Computed values

Within transition-state theory on rev-vdW-DF2//r²SCAN+rVV10, the reaction W(CO)6 → W(CO)5* + CO (neutral ligand's displacement) on hydroxyl-terminated α-Al2O3(0001), 15.3 bridging OH per nm² (periodic surface cell, 1.37 nm²) (remark: not checked against measurements; a lower path may exist) is found to have a common logarithm of the rate constant in s⁻¹ for the adsorbed reactant to cross the barrier at 300 °C of -1.2 and a common logarithm of the rate constant in s⁻¹ for the adsorbed reactant to cross the barrier at 400 °C of 0.9.

Within transition-state theory on HSE06-D3(BJ)//r²SCAN+rVV10 with a ωB97M-V cluster correction, the reaction N-SiF3* + NH3 → N-SiF2(NH2)* + HF (co-reactant's ligand exchange; following N-H* + SiF4 → N-SiF3* + HF; the grafted Si is bonded to one NH of the surface) on β-Si3N4(0001) with 6.0 NH2 and 6.0 NH per nm² (1.50 nm² cell) (remark: r2SCAN+rVV10 missed its lab check on barriers; the products lie above the transition state) is found to have a lg(k/s⁻¹) for passage over the barrier from the adsorbed state at 300 °C of 6.1 and a lg(k/s⁻¹) for passage over the barrier from the adsorbed state at 400 °C of 7.1.